Compound; Symmetry; Case; Theory; Remark; Result
CdAl2S4; I41/amd; Si substituting for Al, 1 in 8; rSCAN; doubtful: it includes the strain energy of another functional's geometry; substitution energy 3.06 eV
WVS4; -; 2D sheet; PW91; -; work function 5.89 eV